{"formula": "porous organosilica glass (SiCOH) with Me/Si = 2/3 (simulation cell: Si27C18O45H54)", "case": "reaction Si-O + H2S → Si-SH + H-O of one molecule with one Si-O bond, at one 1.62 Å bond picked as typical, with the attacked Si bonded to 3 O and 1 C, and the leaving O to 2 Si at an angle of 141° to the bond, with the molecule beside it, before it reacts", "xc": "r2SCAN+rVV10", "remark": "the glass is a bond-switching model", "r(Si_attacked–O_leaving) [Å]": 1.62, "Si–S_mol distance at the attacked Si [Å]": 4.75, "S(molecule)–H(transferred) distance [Å]": 1.34, "r(leaving O···transferred H) [Å]": 2.74}
{"formula": "silicon diffusing along a symmetric Σ3 (111)[1-10] tilt boundary in FCC rhodium", "xc": "PBEsol", "remark": "the same calculation in r2SCAN missed its lab check", "migration energy of the Si–vacancy pair on Rh sites along [1-10] [eV]": 1.27, "migration energy of the Si–vacancy pair on Rh sites along [11-2] [eV]": 1.27}
{"formula": "gas-phase H2S activation by MoCl4 through oxidative addition to yield MoH(SH)Cl4", "xc": "CCSD(T)//ωB97X-D3(BJ)", "remark": "the same calculation in ωB97M-V missed its lab check on transition metals' reaction enthalpies; a species has a lower, rearranged form; the bond is only partly broken in the product", "molar reaction enthalpy Δ_rH at T = 298 K [kJ/mol]": 94.7}
{"formula": "SiF3CH3(ads) → CH3(ads) + SiF3(ads) on ZrSi2(021) (Si termination, axis order c < a < b)", "xc": "optB88-vdW//rev-vdW-DF2", "remark": "not checked against measurements", "reaction energy for separately adsorbed reactants and products [eV]": -0.85}
{"formula": "amorphous InZnO_x (In/Zn = 5/1)", "case": "O atom (bonded to 3 In; 2.75 Å from the defect) at interstitial H (charge -1; as a hydroxyl; nearest metals Zn at 2.6 Å, In at 2.6 Å, In at 2.7 Å, In at 2.8 Å and In at 2.8 Å)", "xc": "LAK on r2SCAN geometries", "remark": "such values missed their lab check; a learned potential made the glass; it may ionize in a larger cell; metals trap two of the electrons, and in HSE06 such forms are almost never as stable as charge +1; includes a lasting rearrangement of the glass", "nuclear quadrupole coupling constant C_Q of ¹⁷O [MHz]": 3.84}
{"formula": "Zr_Al in RuAl(110) (top surface layer, Al/Ru-terminated)", "xc": "rev-vdW-DF2", "h_Zr above the clean-surface top atomic plane [Å]": 0.20, "off-site displacement of Zr [Å]": 0.20, "shortest Zr–Ru distance [Å]": 2.65, "shortest Zr–Al distance [Å]": 3.04, "Bader charge on Zr [e]": 1.29, "maximum host-atom displacement [Å]": 0.08}
{"formula": "tetragonal P4mm BaTiO3(001) slab between two VN(001) contacts held at the same potential", "case": "16 cation planes thick, ending in TiO2 below and BaO above, rock-salt VN strained to fit the film, abrupt single-domain model", "xc": "LDA on r2SCAN+rVV10 geometries", "remark": "not checked against measurements", "energy difference between polarization states (up minus down) [J/m2]": 0.21}
{"formula": "SiO2 on strained Si0.5Ge0.5(001), lattice-matched in-plane to Si", "case": "Si dangling bond (backed by two Si and one Ge, a centre of the Pb family) near the interface, 0.9 Å into the Si0.5Ge0.5 from interface 1, total charge 0, reaction: Si• + HF → Si-F + H", "xc": "HISS", "remark": "one path at one site in one model; the released atom ends up bonded, not free; an end point may not be fully relaxed; more than one step, with one saddle converged; the path dips below its end; not checked against measurements", "activation energy of the reverse reaction [eV]": 1.51}
{"formula": "amorphous InZnO_x (In/Zn = 1/5)", "case": "O atom (bonded to 1 In and 3 Zn; 2.70 Å from the defect) at interstitial H (charge +1; as a hydroxyl; nearest metals Zn at 2.2 Å, Zn at 2.4 Å, Zn at 2.4 Å, Zn at 2.7 Å and In at 2.7 Å)", "xc": "LAK on r2SCAN geometries", "remark": "such values missed their lab check; a learned potential made the glass; includes a lasting rearrangement of the glass", "nuclear quadrupole coupling constant C_Q of ¹⁷O [MHz]": -2.92}
{"formula": "zinc-blende GaAs", "sg": "F-43m", "case": "pair made of a vacancy on the As sublattice and a Sn dopant on a Ga site, charge +1, spin 1/2, about Cs symmetry, nucleus: Ga with 3 As at 2.48 to 2.50 Å, with the most spin", "xc": "HSE06", "remark": "this charge is never the stable one", "spin-up minus spin-down electron count in the atom's Voronoi cell [electrons]": 0.380, "N_s↑ − N_s↓ in the atom's PAW sphere [electrons]": 0.128, "site-projected net spin of p character (PAW sphere) [electrons]": 0.164, "d contribution to the site's PAW-sphere spin magnetisation [electrons]": -0.001}
{"formula": "the aqueous cleavage of the Si-O bond of Si(CH2NH2)(OH)2-OSiH3 (a cluster model of a low-k film or a silane's monolayer) by H3PO4", "case": "3 further explicit waters, etchant at 1 mol/L, associative path", "xc": "LC-ωPBE-D3(BJ)/SMD//B3LYP-D4", "remark": "this method missed its lab check; the change with temperature is unreliable", "log10 of the per-bond transition state theory rate in s⁻¹ at 80 °C in 1 M etchant": 6.3, "log10 of the per-bond transition state theory rate in s⁻¹ at 160 °C in 1 M etchant": 7.4}
{"formula": "amorphous InGaZnO4", "case": "In atom (bonded to 5 O; 3.77 Å from the defect) at interstitial H (charge +1; as a hydroxyl; nearest metals Ga at 2.3 Å, In at 2.5 Å, Zn at 2.5 Å, In at 2.8 Å and In at 3.4 Å)", "xc": "r²SCAN", "remark": "not checked against measurements; a learned potential made the glass; includes a lasting rearrangement of the glass; without the cell's charged background, about 0.2 eV higher per unit of positive charge; with the core hole its sign may differ", "In 1s binding energy shift in the initial-state approximation, relative to the In mean in the pristine film [eV]": 0.35, "initial-state In 1s core-level binding energy shift relative to the same atom in the defect-free structure [eV]": 0.02}
{"formula": "Ta(CH3)3Cl2 + Zn(C2H5)2 → Ta(C2H5)(CH3)3Cl + Zn(C2H5)Cl (gas-phase ligand exchange)", "xc": "ωB97X-D3(BJ)", "newly formed Ta–C bond distance in product 1 [Å]": 2.15, "Mayer bond order (MBO) of the newly formed Ta–C bond in the first product": 1.05, "q_Ta (Hirshfeld, product 1) [e]": 0.71, "Zn-Cl distance (new bond, second product) [Å]": 2.11, "Zn–Cl Mayer bond order in the second product (new bond)": 1.02, "Hirshfeld charge on Zn in the second product [e]": 0.50}
{"formula": "VCl4·HN(CH3)2 adduct preceding gas-phase protolysis to V(N(CH3)2)Cl3 and HCl", "case": "doublet", "xc": "ωB97X-D3(BJ)", "entropy change from the isolated reactants at 298 K and 1 bar [J/(mol K)]": -170.0, "q_Hirshfeld (first reactant fragment) [e]": -0.23, "total spin population on the atoms of the first reactant": 0.99}
{"formula": "diffusion of the interstitial N along the coincidence interface of Al-terminated θ-CuAl2(001) with two sheets of graphene", "case": "matched at 3:20 surface cells, rotated by 15°, graphene strained by 3.5% and -0.4%", "xc": "RPBE+D4", "remark": "the same calculation in r2SCAN missed its lab check; an idealized interface; its electronic state is unsure; its dispersion energy is unsure", "energy change on moving the defect from bulk CuAl2 to the boundary (negative if energetically favourable) [eV]": 0.04}
{"formula": "hydroxylated m-ZrO2(-111) with 4.5 bridging OH groups per nm²", "case": "reaction O-H* + Ta(NtBu)(NEt2)3 → O-Ta(NtBu)(NEt2)2* + HNEt2 (first ligand exchange), 1.33 nm² cell", "xc": "HSE06-D3(BJ)//r2SCAN+rVV10", "remark": "r2SCAN+rVV10 missed its lab check on barriers; a barrierless path may exist", "ΔE‡ (from the adsorbed state) [eV]": 0.04, "apparent activation energy (TS relative to the separated reactants) [eV]": -1.80, "E_b,rev referenced to the adsorbed products [eV]": 1.12, "maximum uphill energy along the full pathway through desorption, from any state to any later one [eV]": 0.27}
{"formula": "wurtzite-phase AlN in which 4.17% of the anions are replaced by carbon and 4.17% by oxygen", "case": "stress-free, Al48C2N44O2 cell, uniform polarization reversal through the layered hexagonal structure", "xc": "HSE06 on r2SCAN+rVV10 geometries", "theoretical VBM–CBM gap (at the transition state) [eV]": 4.5}
{"formula": "H-terminated Ge(100)-(2×1) (one H per dimer atom)", "case": "etch step (*Ge)2(*GeH)GeH + HF(g) → (*Ge)2GeHF + *GeH2 (HF breaking the Ge-Ge dimer bond), 1.28 nm² cell", "xc": "rev-vdW-DF2//r2SCAN+rVV10", "remark": "not checked against measurements", "adsorption energy E_ads before reaction (negative = exothermic) [eV]": -0.21}
{"formula": "cubic ZnSe", "case": "Se-on-Zn antisite defect, net spin 0 μB at charge 0 and 1 μB at charge -1", "xc": "HISS", "remark": "a lower electronic state was found; one vibration describes it poorly; such values missed their lab check", "Huang–Rhys factor in charge state 0, starting from the geometry of charge state -1": 83, "ħω_eff, charge state q = 0, along the 0/-1 configuration coordinate [meV]": 13, "Huang–Rhys factor in charge state -1, starting from the geometry of charge state 0": 100, "ħω_eff, charge state q = -1, along the 0/-1 configuration coordinate [meV]": 11, "emission linewidth at 0 K for hole capture by the -1 charge state [eV]": 0.26}
{"formula": "reaction MoH2Cp2* → MoH2(Cp)* + (Cp)* on Mo(110) precovered with 4.6 NH per nm²", "case": "1.75 nm² cell", "xc": "optB88-vdW//rev-vdW-DF2", "remark": "the same calculation in rev-vdW-DF2 missed its lab check on clean surfaces' barriers; an adsorbate's ring lies on the surface, and has nearly left its metal", "activation energy from the adsorbed reactant [eV]": 0.35}
{"formula": "tungsten nitride (W2N)", "sg": "I41/amd", "case": "substrate-free layer, 0.39 nm thick, parallel to the (001) plane, 6 atomic layers, both faces W-terminated and cut 0.14 Å above the next N layer", "xc": "r²SCAN", "relaxed interlayer spacing d_1,2 (layers numbered from the top, negative as they have exchanged places) [Å]": -0.301, "relaxed d_2,3 (top layer = 1) [Å]": 0.449, "relaxed d_3,4 (top layer = 1) [Å]": 1.528}
{"formula": "Sn on Ga's site near the interface of amorphous HfO2 on amorphous InGaZnO4", "case": "1.2 Å into the amorphous InGaZnO4 from interface 1", "xc": "HISS", "remark": "one site in one model; one charge is only metastable; the glass itself may hold the carrier; includes a wider rearrangement of the stack; an unsure charge correction; the same calculation in HSE06 missed its lab check", "+1/-1 trap level above the valence band edge of amorphous InGaZnO4 [eV]": 4.33}
{"formula": "NbAl3 intermetallic", "sg": "I4/mmm", "case": "vacancy-mediated migration of Sc, on Al's site, paired with a vacancy of Al", "xc": "PBEsol on r2SCAN geometries", "remark": "the same calculation in r2SCAN missed its lab check", "activation energy for diffusion with a frozen-in vacancy concentration [eV]": 1.19}
{"formula": "tantalum silicide (TaSi2)", "sg": "P6222", "case": "substrate-free layer, 0.43 nm thick, parallel to the (10-11) plane, 11 atomic layers, both faces Si-terminated and cut 0.67 Å above the next Si layer, 300 K, current along [1-210]", "xc": "RPBE on rescaled r2SCAN geometries", "remark": "not checked against measurements; functionals differ widely on its moments", "ballistic electrical conductance per unit transverse length [G₀/nm]": 1.70, "ballistic conductance per unit cross-sectional area [×10¹⁵ S/m²]": 0.305, "Sharvin conductance per unit area relative to the bulk value": 0.825, "conductivity ratio σ/σ_bulk assuming equal, constant relaxation times": 0.476, "majority-spin fraction of the ballistic conductance [%]": 50}